First-principles data

| Crystal | System | Functional | Remark | Preferred charge state for a Fermi level at the valence band top of amorphous HfO$_2$ [e] | Stable charge state at the CBM of amorphous HfO$_2$ [e] |
|---|---|---|---|---|---|
| interstitial hydrogen near the interface between amorphous HfO$_2$ and the underlying amorphous Al$_2$O$_3$ | on the a-Al$_2$O$_3$ side, 1.1 Å from interface 1, bonds: 1 O at charge +1, 1 Al and 1 Hf at charge -1 | HSE06 hybrid DFT | one site in one model; shallow levels aren't counted; its depth differs with its charge | 1 | -1 |